We ran CCSD(T)//ωB97X-D3(BJ) on the gas-phase dissociation AlMe(NMe2)2 → Al(NMe2)2 + CH3 (remark: not checked against measurements) and found that its bond strength (BDE, 0 K) is 3.60 eV.
When the post-reactive complex in the gas-phase abstraction reaction of ReF6 with CH3 to give ReF5 and CH3F (in the S = 1 spin state) is calculated with ωB97X-V, the Hirshfeld partial charge summed over the first reactant's atoms is -0.28 e and the fragment spin population of reactant 1 is 2.00.
We ran GGA-PBEsol on a random distribution of Ag on the Ta sublattice of Ta (space group No. 229) (N_defects/N_sites = 3.0/100) and found that its typical Ag–Ag nearest-neighbor distance is 4.72 Å, its typical nearest-neighbor distance from Ag to Ta is 2.86 Å and its typical Ta–Ta nearest-neighbor distance is 2.80 Å.
We ran RPBE on Zn diffusion along the coincidence interface of Cu(001) with TiN(001) (domain-matched at 13:9 surface unit cells, 33.7° twist, TiN carrying strains of 1.5% and 1.5%) (remark: the same calculation in r2SCAN missed its lab check; an idealized interface) and found that its segregation energy from the energetically most favorable site in bulk copper (negative if exothermic) is -0.10 eV.